{"compound": "H2 adsorbed on Al/Cu-terminated η2-CuAl(001) (axes b < c < a)", "method": "detailed balance with unit sticking on optB88-vdW//rev-vdW-DF2", "remark": "the same calculation in rev-vdW-DF2 missed its lab check on binding energies", "log10(k_des/s⁻¹) at 200 °C": 11.9, "log10(k_des/s⁻¹) at 300 °C": 11.9, "log10(k_des/s⁻¹) at 400 °C": 11.8}
{"compound": "Al(Me-amd)(C2H5)2 adsorbed on Al/Cu-terminated θ-CuAl2(101)", "system": "Me-amd: N,N'-dimethylacetamidinate", "method": "detailed balance with unit sticking on rev-vdW-DF2", "remark": "this method missed its lab check on binding energies", "log10(k_des/s⁻¹) at 200 °C": 5.0, "log10(k_des/s⁻¹) at 300 °C": 7.6, "log10(k_des/s⁻¹) at 400 °C": 9.4}
{"compound": "CH2CHNCCH2 on the Co/Si-terminated (110) surface of CoSi2", "method": "detailed balance with unit sticking on optB88-vdW//rev-vdW-DF2", "remark": "the same calculation in rev-vdW-DF2 missed its lab check on binding energies; the surface itself rearranges", "log10(k_des/s⁻¹) at 200 °C": -10.3, "log10(k_des/s⁻¹) at 300 °C": -4.9, "log10(k_des/s⁻¹) at 400 °C": -1.1}
{"compound": "cod adsorbed on Rh(100)", "system": "cod: 1,5-cyclooctadiene", "method": "detailed balance with unit sticking on optB88-vdW//rev-vdW-DF2", "remark": "the same calculation in rev-vdW-DF2 missed its lab check on binding energies", "log10(k_des/s⁻¹) at 200 °C": -6.5, "log10(k_des/s⁻¹) at 300 °C": -2.1, "log10(k_des/s⁻¹) at 400 °C": 0.9}
{"compound": "AlClF2 adsorbed on the (100) facet of NiAl with Al as the terminating layer", "method": "detailed balance with unit sticking on RPBE//rev-vdW-DF2", "remark": "the same calculation in rev-vdW-DF2 missed its lab check on binding energies", "log10(k_des/s⁻¹) at 200 °C": -3.9, "log10(k_des/s⁻¹) at 300 °C": -0.3, "log10(k_des/s⁻¹) at 400 °C": 2.2}
{"compound": "AlHF2 adsorbed on Al/Ru-terminated RuAl(110)", "method": "detailed balance with unit sticking on rev-vdW-DF2", "remark": "this method missed its lab check on binding energies", "log10(k_des/s⁻¹) at 200 °C": -11.2, "log10(k_des/s⁻¹) at 300 °C": -6.4, "log10(k_des/s⁻¹) at 400 °C": -3.0}
{"compound": "Hf(N(CH3)2)3Cp adsorbed on Si-terminated HfSi(210) (axes b < c < a)", "method": "detailed balance with unit sticking on rev-vdW-DF2", "remark": "this method missed its lab check on binding energies", "log10(k_des/s⁻¹) at 200 °C": 4.2, "log10(k_des/s⁻¹) at 300 °C": 7.1, "log10(k_des/s⁻¹) at 400 °C": 9.1}
{"compound": "Ni(iPr-amd)2 adsorbed on Al-terminated Ni2Al3(10-11)", "system": "iPr-amd: N,N'-diisopropylacetamidinate", "method": "detailed balance with unit sticking on rev-vdW-DF2", "remark": "this method missed its lab check on binding energies; some starts fell apart, so it may be short-lived", "log10(k_des/s⁻¹) at 200 °C": -32.2, "log10(k_des/s⁻¹) at 300 °C": -22.7, "log10(k_des/s⁻¹) at 400 °C": -16.0}
{"compound": "cyclo[CH(SiI3)CHCHCHCH] adsorbed on the mixed Mo/Si termination of tetragonal-phase MoSi2(110)", "method": "detailed balance with unit sticking on RPBE//rev-vdW-DF2", "remark": "the same calculation in rev-vdW-DF2 missed its lab check on binding energies; some starts fell apart, so it may be short-lived", "log10(k_des/s⁻¹) at 200 °C": 6.6, "log10(k_des/s⁻¹) at 300 °C": 8.6, "log10(k_des/s⁻¹) at 400 °C": 10.0}
{"compound": "CH3CH(CH3)OH on the (111) surface of platinum", "method": "detailed balance with unit sticking on rev-vdW-DF2", "remark": "this method missed its lab check on binding energies", "log10(k_des/s⁻¹) at 200 °C": 9.1, "log10(k_des/s⁻¹) at 300 °C": 10.3, "log10(k_des/s⁻¹) at 400 °C": 11.1}
{"compound": "SiI4 on the Si/Ti-terminated (0001) surface of Ti5Si3", "method": "detailed balance with unit sticking on optB88-vdW//rev-vdW-DF2", "remark": "the same calculation in rev-vdW-DF2 missed its lab check on binding energies; the program warned about an electronic state; some starts fell apart, so it may be short-lived", "log10(k_des/s⁻¹) at 200 °C": -7.9, "log10(k_des/s⁻¹) at 300 °C": -3.7, "log10(k_des/s⁻¹) at 400 °C": -0.7}
{"compound": "SiH3OC(CH3)(CHC(CH3)(O)) adsorbed on Ni/Si-terminated NiSi(010) (axes b < a < c)", "method": "detailed balance with unit sticking on rev-vdW-DF2", "remark": "this method missed its lab check on binding energies; a lower, chelated state may have been missed", "log10(k_des/s⁻¹) at 200 °C": -11.8, "log10(k_des/s⁻¹) at 300 °C": -6.0, "log10(k_des/s⁻¹) at 400 °C": -1.9}